Sc3GeS2 in #71 by r2SCAN -> volumetric mass density 3.99 g/cm^3, formation energy ΔEcp relative to the most competing phases -11 meV/atom, cohesive energy Ec 5.41 eV per atom, D(EF) 0.29 per eV per atom
Li2CuPO4 in #154 by HSE06 -> calculated band gap Eg 4.1 eV
CoAl3O6(001) slab in #3, nonmagnetic calculation by r2SCAN -> surface energy per unit area 2.8 J m⁻²
Ni45IrTe32 in #6 by r2SCAN -> K0 73 GPa
MgFe17Zn8 in #83 by r2SCAN -> V/N 13 Å3/atom
K3Sr16Sm5SbAsS22 in #8 by r²SCAN+rVV10 (remark: 4f moments left out) -> magnetic moment 0.0 μ_B/atom
Tl4In3AlS8 in Cc by r²SCAN+rVV10 -> V/N 27 Å3/atom
PmAlO3 in P63/mmc by r2SCAN -> volumetric mass density 5.77 g/cm^3, formation energy ΔEcp relative to the most competing phases 218 meV/atom
monoclinic calcium acetylide-III by r²SCANh -> calculated minimum direct energy gap 3.90 eV, volumetric mass density 2.20 g/cm^3, formation energy ΔEcp relative to the most competing phases 78 meV/atom [lab value: density = 2.17 g/cm³ (III, X-ray density)]
Bi2Mn(TeO6)(SeO4)2 in #163 by HSE06 -> calculated band gap Eg 3.1 eV
Ni3Ta7O20 in #35 by r2SCAN -> V/N 11 Å3/atom
Ag3BiRu2(SO4)6 in #2 by r2SCAN -> V/N 13 Å3/atom